formula & system & functional & remark & result \\
\hline
breaking of the Si-C bond by H2O attack on Si(OSiH$_{3}$)$_{2}$(OH)-CH$_{3}$ (a molecular model of low-k organosilicate) in aqueous media & in pure water, 3 extra waters treated explicitly, direct reaction without adduct formation, not the most favorable pathway found & LC-ωPBE-D3(BJ)/SMD//B3LYP-D4 & this method missed its lab check & Gibbs energy of activation at 25 °C taken as the largest increase from the reactants or any preceding minimum 209.2 kJ/mol \\
the aqueous cleavage of the Si-C bond of Si(OH)3-CH2OH (a cluster model of a low-k film, as made or after a plasma) by HF & 3 further explicit waters, etchant at 1 mol/L, an alternative to the lowest path found, associative path & DLPNO-CCSD(T)/CBS//B3LYP-D4 plus ωB97M-V/SMD solvation & this method missed its lab check & Gibbs energy of activation at 25 °C taken as the largest increase from the reactants or any preceding minimum 163.7 kJ/mol \\
the aqueous oxidation of the Ge-H bond of GeH(GeH3)2-H (a cluster model of germanium) by H2O2 with F⁻ & 3 further explicit waters, etchant at 1 mol/L, its parts already together, one-step oxidation & LC-ωPBE-D3(BJ)/SMD//B3LYP-D4 & this method missed its lab check; B3LYP-D4 and ωB97M-V disagree, so the saddle may be misplaced; ωB97M-V's barriers for Ge and SiGe are far above those from measured etch rates & Gibbs energy of activation at 25 °C taken as the largest increase from the reactants or any preceding minimum 184.4 kJ/mol; per-bond log10 TST rate (rate in s⁻¹) for 1 M preassociated etchant at T = 25 °C -19.5 \\
the aqueous cleavage of the Si-O bond of Si(OSiH3)2(CH3)-OSiH3 (a cluster model of a low-k organosilicate) by OH⁻ with N(CH3)4⁺ & 3 further explicit waters, etchant at 1 mol/L, its parts already together, associative path & ωB97M-V/SMD//B3LYP-D4 & this method missed its lab check & Gibbs energy of activation at 25 °C taken as the largest increase from the reactants or any preceding minimum 53.6 kJ/mol; per-bond log10 TST rate (rate in s⁻¹) for 1 M preassociated etchant at T = 25 °C 3.4 \\
aqueous cleavage of the Si-O bond of SiF3-OPO(OH)2 (a cluster model of phosphosilicate glass) by water (helped by H3PO4) & plus 3 explicit H2O, etchant conc. 1 M, proceeding associatively & r²SCAN-D4/SMD//B3LYP-D4 & this method missed its lab check & Gibbs energy of activation at 25 °C taken as the largest increase from the reactants or any preceding minimum 21.6 kJ/mol; base-10 logarithm of the per-bond Eyring rate in s⁻¹ at 25 °C and an etchant concentration of 1 mol L⁻¹ 9.0 \\
cleavage of the Si–O bond by H$_{3}$PO$_{4}$ in water for the Si(OH)$_{3}$-OSi(OH)$_{3}$ cluster model of SiO$_{2}$ & with 3 extra explicit solvent waters and 1 molar etchant, a second alternative (associative) to the lowest-lying pathway found & ωB97M-V/SMD//B3LYP-D4 & this method missed its lab check & Gibbs energy of activation at 25 °C taken as the largest increase from the reactants or any preceding minimum 77.9 kJ/mol \\
water-induced Si–Ge bond scission in aqueous Si(GeH$_{3}$)$_{2}$(OH)-GeH$_{3}$ (a molecular model of SiGe) & neat H₂O, associative path, 3 added explicit H₂O & ωB97M-V/SMD//B3LYP-D4 & this method missed its lab check; a lower path may exist; ωB97M-V's barriers for Ge and SiGe are far above those from measured etch rates & Gibbs energy of activation at 25 °C taken as the largest increase from the reactants or any preceding minimum 94.1 kJ/mol; log₁₀(k$_{TST}$/s⁻¹) per bond (pure H₂O, 25 °C) -3.7 \\
aqueous cleavage of the Si-H bond of SiH(SiH3)2-H (a cluster model of silicon) by HF with HCl & with 3 extra waters treated explicitly, 1 mol L⁻¹ preassembled etchant, direct pathway involving no adduct & PBE0-D3(BJ)/SMD//B3LYP-D4 & this method missed its lab check & Gibbs energy of activation at 25 °C taken as the largest increase from the reactants or any preceding minimum 93.5 kJ/mol; per-bond log10 TST rate (rate in s⁻¹) for 1 M preassociated etchant at T = 25 °C -3.6 \\
the aqueous oxidation of the Si-H bond of Si(GeH3)2(OH)-H (a cluster model of SiGe) by HO2⁻ & 3 further explicit waters, etchant at 1 mol/L, multistep oxidation & ωB97M-V/C-PCM//B3LYP-D4 & this method missed its lab check; probably too high, as this functional overestimates saddles with a long O-O bond & Gibbs energy of activation at 25 °C taken as the largest increase from the reactants or any preceding minimum 70.0 kJ/mol; base-10 logarithm of the per-bond Eyring rate in s⁻¹ at 25 °C and an etchant concentration of 1 mol L⁻¹ 0.5 \\
the aqueous cleavage of the In-N bond of In(OH)F(H2O)-NHIn(OH)2(H2O) (a cluster model of InN) by acid hydrolysis with H3O⁺ & 3 further explicit waters, etchant at 1 mol/L, hydrolysis & PBE0-D3(BJ)/SMD//B3LYP-D4 & this method missed its lab check; the metal has fewer neighbors than in many solids, so may react far more easily than its film; the metal may hold too few waters; ωB97M-V's barriers on metals are below measured ones; forms with a further bridge, which can be much lower, were left out & Gibbs energy of activation at 25 °C taken as the largest increase from the reactants or any preceding minimum 68.6 kJ/mol; base-10 logarithm of the per-bond Eyring rate in s⁻¹ at 25 °C and an etchant concentration of 1 mol L⁻¹ 0.8 \\
wet-etch reaction in which aqueous HF$_{2}$⁻ cleaves the Si-N bond of SiH(NH$_{2}$)$_{2}$-NHSiH$_{3}$ (a molecular model of polysilazane or H-rich nitride) & plus 3 explicit H2O, etchant conc. 1 M, proceeding associatively & ωB97M-V/SMD//B3LYP-D4 & this method missed its lab check; probably overstates the barrier, as another protonated group would leave first; ωB97M-V's Si-N barriers are far below those from measured etch rates & Gibbs energy of activation at 25 °C taken as the largest increase from the reactants or any preceding minimum 66.8 kJ/mol; base-10 logarithm of the per-bond Eyring rate in s⁻¹ at 25 °C and an etchant concentration of 1 mol L⁻¹ 1.1 \\
cleavage of the Ga–P bond by HF in water for the Ga(OH)$_{2}$(H$_{2}$O)-PH$_{2}$ cluster model of GaP & microsolvated by 4 additional H2O, etchant at 1 M, associative route (new group binds the metal first), not the lowest identified & LC-ωPBE-D3(BJ)/SMD//B3LYP-D4 & this method missed its lab check; the metal has fewer neighbors than in many solids, so may react far more easily than its film; the metal may hold too few waters; ωB97M-V's barriers on metals are below measured ones & Gibbs energy of activation at 25 °C taken as the largest increase from the reactants or any preceding minimum 62.3 kJ/mol \\
the aqueous cleavage of the Si-O bond of Si(OSiH3)2(CH3)-OSiH3 (a cluster model of a low-k organosilicate) by OH⁻ & 3 further explicit waters, etchant at 1 mol/L, associative path & LC-ωPBE-D3(BJ)/SMD//B3LYP-D4 & this method missed its lab check & Gibbs energy of activation at 25 °C taken as the largest increase from the reactants or any preceding minimum 65.9 kJ/mol; base-10 logarithm of the per-bond Eyring rate in s⁻¹ at 25 °C and an etchant concentration of 1 mol L⁻¹ 1.2 \\
In-Sb bond oxidation in an aqueous medium with Br$_{2}$ as the oxidizing agent (InSb represented by an InCl$_{2}$(H$_{2}$O)-SbH$_{2}$ cluster) & +3 explicit H₂O, c(etchant) = 1 mol/L, stepwise oxidation, alternative to the most favorable path found & LC-ωPBE-D3(BJ)/SMD//B3LYP-D4 & this method missed its lab check; rough, as a constrained structure stands in for a saddle; the vibrations don't confirm a saddle; the metal has fewer neighbors than in many solids, so may react far more easily than its film; the metal may hold too few waters; ωB97M-V's barriers on metals are below measured ones & Gibbs energy of activation at 25 °C taken as the largest increase from the reactants or any preceding minimum 46.6 kJ/mol \\
aqueous reaction of HF with Si(NH$_{2}$)$_{2}$F–NHSiH$_{3}$ (a molecular model of silicon nitride) to cleave the Si–N linkage & plus 3 explicit H2O, etchant conc. 1 M, proceeding associatively & DLPNO-CCSD(T)/CBS//B3LYP-D4 plus ωB97M-V/SMD solvation & this method missed its lab check; probably overstates the barrier, as another protonated group would leave first; another path, with a much lower barrier, may be taken instead; ωB97M-V's Si-N barriers are far below those from measured etch rates & Gibbs energy of activation at 25 °C taken as the largest increase from the reactants or any preceding minimum 64.4 kJ/mol; base-10 logarithm of the per-bond Eyring rate in s⁻¹ at 25 °C and an etchant concentration of 1 mol L⁻¹ 1.5 \\
the aqueous cleavage of the Si-F bond of Si(OSiH3)2(OH)-F (a cluster model of fluorinated SiO2) by water & 3 further explicit waters, in pure water, an alternative to the lowest path found, associative path & ωB97M-V/C-PCM//B3LYP-D4 & this method missed its lab check & Gibbs energy of activation at 25 °C taken as the largest increase from the reactants or any preceding minimum 86.8 kJ/mol \\